Calculated properties

- NbNiSi (Pnma), (210) facet: the study of adsorption in BEEF-vdW (on RPBE's structures) BEEF-vdW ensemble uncertainty in the O adsorption energy 0.24 eV, BEEF-vdW ensemble uncertainty in the C adsorption energy 0.19 eV, BEEF-vdW ensemble standard deviation of E_ads(C) − E_ads(O) 0.30 eV